intermetallic Sc4CoAu2Ga in R-3m | MACE-MPA-0 (machine-learned potential) | average volume per atom 18.5 Å3/atom